Calculations on GaNi$_{5}$FeMn (Amm2) with DFT (PBEsol) yield an alloy formation enthalpy from the P$\bar{6}$m2 parent compounds MnFe$_{6}$Ga and MnNi$_{6}$Ga of 30.42 meV atom⁻¹, a ν$_{VRH}$ of 0.317, a v$_{L}$ (polycrystal) of 5.694 km/s, a transverse acoustic velocity v$_{T}$ in polycrystalline form of 2.948 km/s and a Θ$_{D}$ (elastic) of 441.9 K.